Simulation summary

| Compound | System | Theory | Remark | Result |
|---|---|---|---|---|
| bare W(110) | reaction Hf(MeCp)2Me(OMe) → C14H19HfO* + H* (by C-H scission; Hf(MeCp)2Me(OMe) = methoxo(methyl)bis(methylcyclopentadienyl)hafnium) at a full inhibitor layer of aniline (bound by aniline → C6H6N* + ½ H2; 2.7 per nm²), 1.48 nm² cell | r²SCAN+rVV10 | - | Bader charge of the reacting C atom at the transition state 0.43 e; Bader charge of the reacting H atom at the transition state -0.16 e |
| disordered RuO2 layer on Ru(0001), with 3.8 OH per nm² (a model of ruthenium's native oxide) | reaction RuCpEt(CO)2 → Ru(C5H5)(CO)2* + Et* (RuCpEt(CO)2 = dicarbonyl(cyclopentadienyl)(ethyl)ruthenium), 1.57 nm² cell | r²SCAN+rVV10 | one patch of a glass that a learned potential made | Bader charge of the reacting C atom at the transition state -0.30 e |